Simulation summary

Within r2SCAN, tetragonal PtIrYGe₂ (P4/nmm) is found to have an electrons per atom (filled shells, Ge 4s) of 1.4, a band centre from the Fermi level (filled shells, Ge 4s) of -9.63 eV, an electrons per atom (filled shells, Ge 4p) of 2.9 and a band centre from the Fermi level (filled shells, Ge 4p) of -4.33 eV.
orthorhombic PtCo₂Ti₆ (Immm) was studied in r2SCAN, where its electrons per atom (filled shells, Ti 3d) equals 2.9, its band centre from the Fermi level (filled shells, Ti 3d) equals -1.72 eV, its electrons per atom (filled shells, Co 3d) equals 7.9, its band centre from the Fermi level (filled shells, Co 3d) equals -2.32 eV, its electrons per atom (filled shells, Pt 5d) equals 8.8 and its band centre from the Fermi level (filled shells, Pt 5d) equals -4.48 eV.
Within r2SCAN+U, SrCu2(TeO3)2Cl2 (P21) is found to have an electrons per atom (filled shells, Cl 3p) of 5.7, a band centre from the valence band top (filled shells, Cl 3p) of -1.64 eV, an electrons per atom (filled shells, O 2p) of 5.1 and a band centre from the valence band top (filled shells, O 2p) of -2.81 eV.
YCu4Si2 (Cmmm) was studied in r2SCAN, where its electrons per atom (filled shells, Y 4d) equals 2.3, its band centre from the Fermi level (filled shells, Y 4d) equals -2.84 eV, its electrons per atom (filled shells, Cu 3d) equals 9.7, its band centre from the Fermi level (filled shells, Cu 3d) equals -3.51 eV, its electrons per atom (filled shells, Si 3p) equals 3.3 and its band centre from the Fermi level (filled shells, Si 3p) equals -3.87 eV.
Within r2SCAN+rVV10, triclinic RuBr₂F₆ (P-1) is found to have an electrons per atom (filled shells, Ru 4d) of 5.2, a band centre from the valence band top (filled shells, Ru 4d) of -4.34 eV, an electrons per atom (filled shells, Br 4p) of 4.4, a band centre from the valence band top (filled shells, Br 4p) of -2.79 eV, an electrons per atom (filled shells, F 2p) of 5.5 and a band centre from the valence band top (filled shells, F 2p) of -3.13 eV.
orthorhombic Pt₅Fe₂Ge (Pbam) was studied in r2SCAN, where its electrons per atom (filled shells, Ge 4p) equals 2.9 and its band centre from the Fermi level (filled shells, Ge 4p) equals -5.49 eV.
orthorhombic AlFe₆Ti₅ (Immm) was studied in r2SCAN, where its electrons per atom (filled shells, Ti 3d) equals 2.9, its band centre from the Fermi level (filled shells, Ti 3d) equals -1.98 eV, its electrons per atom (filled shells, Fe 3d) equals 7.0, its band centre from the Fermi level (filled shells, Fe 3d) equals -1.50 eV, its electrons per atom (filled shells, Al 3p) equals 2.5 and its band centre from the Fermi level (filled shells, Al 3p) equals -3.15 eV.
Within r2SCAN, cubic Rh₃UB (Pm-3m) is found to have an electrons per atom (filled shells, B 2p) of 2.3 and a band centre from the Fermi level (filled shells, B 2p) of -4.80 eV.
Within r2SCAN, orthorhombic CrPdO₄ (Cmcm) is found to have an electrons per atom (filled shells, Pd 4d) of 8.3, a band centre from the valence band top (filled shells, Pd 4d) of -2.73 eV, an electrons per atom (filled shells, Cr 3d) of 3.9, a band centre from the valence band top (filled shells, Cr 3d) of -4.92 eV, an electrons per atom (filled shells, O 2p) of 4.7 and a band centre from the valence band top (filled shells, O 2p) of -4.07 eV.
Within r2SCAN+rVV10, BaRhBi (C2/m) is found to have an electrons per atom (filled shells, Bi 6p) of 3.9 and a band centre from the Fermi level (filled shells, Bi 6p) of -2.64 eV.
Within r2SCAN, Zr2V3Fe (P63/mmc) is found to have an electrons per atom (filled shells, Zr 4d) of 3.2, a band centre from the Fermi level (filled shells, Zr 4d) of -1.49 eV, an electrons per atom (filled shells, V 3d) of 3.9, a band centre from the Fermi level (filled shells, V 3d) of -1.40 eV, an electrons per atom (filled shells, Fe 3d) of 6.8 and a band centre from the Fermi level (filled shells, Fe 3d) of -2.43 eV.
triclinic C₁₄H₁₂O₈S₄ (P-1) was studied in r2SCAN+rVV10, where its electrons per atom (filled shells, C 2p) equals 2.3, its band centre from the valence band top (filled shells, C 2p) equals -6.79 eV, its electrons per atom (filled shells, H 1s) equals 0.6, its band centre from the valence band top (filled shells, H 1s) equals -6.50 eV, its electrons per atom (filled shells, O 2p) equals 4.3 and its band centre from the valence band top (filled shells, O 2p) equals -5.62 eV.
Within r2SCAN, rhombohedral CrNa₃H₆ (R-3) is found to have an electrons per atom (filled shells, Cr 3d) of 4.9, a band centre from the valence band top (filled shells, Cr 3d) of -0.68 eV, an electrons per atom (filled shells, H 1s) of 1.4 and a band centre from the valence band top (filled shells, H 1s) of -1.81 eV.
Within r2SCAN, Sc5Cu2 (C2/c) is found to have an electrons per atom (filled shells, Sc 3d) of 1.9, a band centre from the Fermi level (filled shells, Sc 3d) of -1.07 eV, an electrons per atom (filled shells, Cu 3d) of 9.6 and a band centre from the Fermi level (filled shells, Cu 3d) of -3.47 eV.
Within r2SCAN+U, trigonal NiZnHgF₆ (P-31c) is found to have an electrons per atom (filled shells, F 2p) of 5.7 and a band centre from the valence band top (filled shells, F 2p) of -3.00 eV.
trigonal RbAsP₂O₈ (P-3) was studied in r2SCAN, where its electrons per atom (filled shells, P 3p) equals 1.1, its band centre from the valence band top (filled shells, P 3p) equals -5.27 eV, its electrons per atom (filled shells, O 2p) equals 5.0 and its band centre from the valence band top (filled shells, O 2p) equals -2.83 eV.